formula; symmetry; observed; theory; result
CaZnF4; P21/c; CaZnF4 (I41/a): refractive index = 1.455 (at 589 nm, least principal value); r2SCAN shifted to the HSE06 gap; "refractive index at long wavelengths 1.49; electronic permittivity 2.21; refractive index at 589 nm 1.49; birefringence at long wavelengths 0.009; birefringence at 589 nm 0.009; Abbe number 96"
CrAsTe; P2_13; -; r2SCAN shifted to the HSE06 gap; "refractive index at long wavelengths 4.00; electronic permittivity 16.0; refractive index at 589 nm 4.96; onset of direct absorption at 1 per μm 1.41 eV; calculated onset above band gap 0.37 eV; onset of direct absorption at 10 per μm 1.72 eV"
Ti2VO4; Fdd2; -; r2SCAN+U shifted to the HSE06 gap; "refractive index at long wavelengths 2.51; electronic permittivity 6.32; refractive index at 589 nm 2.85; birefringence at long wavelengths 0.042; birefringence at 589 nm 0.217; onset of direct absorption at 1 per μm 1.59 eV"
C12H16N6O2; C2/c; -; r2SCAN+rVV10 shifted to the HSE06 gap; "refractive index at long wavelengths 1.75; electronic permittivity 3.06; refractive index at 589 nm 1.81; birefringence at long wavelengths 0.433; birefringence at 589 nm 0.521; Abbe number 16"
VO(AsO4) (vanadyl arsenate); Pnma; -; r2SCAN shifted to the HSE06 gap; "refractive index at long wavelengths 2.03; electronic permittivity 4.12; refractive index at 589 nm 2.11; birefringence at long wavelengths 0.050; birefringence at 589 nm 0.056; Abbe number 18"
NaBiCoCl6; P-31c; -; r2SCAN+U+rVV10 shifted to the HSE06 gap; "refractive index at long wavelengths 1.92; electronic permittivity 3.67; refractive index at 589 nm 1.97; birefringence at long wavelengths 0.069; birefringence at 589 nm 0.077; Abbe number 25"
InPuO4; Cmmm; -; r2SCAN shifted to the HSE06 gap; "refractive index at long wavelengths 2.21; electronic permittivity 4.90; refractive index at 589 nm 2.34; birefringence at long wavelengths 0.344; birefringence at 589 nm 0.468; onset of direct absorption at 1 per μm 2.56 eV"
Y2GeTe4; C2/m; -; r2SCAN+rVV10 shifted to the HSE06 gap; "refractive index at long wavelengths 3.43; electronic permittivity 11.8; refractive index at 589 nm 4.95; birefringence at long wavelengths 0.193; birefringence at 589 nm 1.306; onset of direct absorption at 1 per μm 1.54 eV"
Magnéli phase V6O11; -; -; r2SCAN+U shifted to the HSE06 gap; "refractive index at long wavelengths 2.88; electronic permittivity 8.30; refractive index at 589 nm 3.36; birefringence at long wavelengths 0.388; birefringence at 589 nm 0.351; onset of direct absorption at 1 per μm 1.56 eV"
Na4TbY3Te8; R-3m; -; r2SCAN+rVV10 shifted to the HSE06 gap; "refractive index at long wavelengths 2.61; electronic permittivity 6.79; refractive index at 589 nm 2.94; birefringence at long wavelengths 0.161; birefringence at 589 nm 0.295; onset of direct absorption at 1 per μm 2.83 eV"
C8H4CuN2O4; Pnma; -; r2SCAN+rVV10 shifted to the HSE06 gap; "refractive index at long wavelengths 2.06; electronic permittivity 4.24; refractive index at 589 nm 2.58; birefringence at long wavelengths 0.464; birefringence at 589 nm 1.140; onset of direct absorption at 1 per μm 2.26 eV"
AgSn(SO4)2; R-3; -; r2SCAN shifted to the HSE06 gap; "refractive index at long wavelengths 1.93; electronic permittivity 3.72; refractive index at 589 nm 1.92; birefringence at long wavelengths 0.093; birefringence at 589 nm 0.009; onset of direct absorption at 1 per μm 1.36 eV"
C10H24Mn2O14; P-1; -; r2SCAN+rVV10 shifted to the HSE06 gap; "refractive index at long wavelengths 1.55; electronic permittivity 2.42; refractive index at 589 nm 1.57; birefringence at long wavelengths 0.121; birefringence at 589 nm 0.128; Abbe number 66"
TlCuHfS3; Cmcm; -; r2SCAN shifted to the HSE06 gap; "refractive index at long wavelengths 2.85; electronic permittivity 8.12; refractive index at 589 nm 3.22; birefringence at long wavelengths 0.209; birefringence at 589 nm 0.352; onset of direct absorption at 1 per μm 1.91 eV"
Ba4PbS5; I4; -; r2SCAN+rVV10 shifted to the HSE06 gap; "refractive index at long wavelengths 2.28; electronic permittivity 5.18; refractive index at 589 nm 2.41; birefringence at long wavelengths 0.011; birefringence at 589 nm 0.033; Abbe number 12"
Na2FeIO6; P2_1/c; -; r2SCAN shifted to the HSE06 gap; "refractive index at long wavelengths 2.10; electronic permittivity 4.39; refractive index at 589 nm 2.21; birefringence at long wavelengths 0.038; birefringence at 589 nm 0.056; Abbe number 12"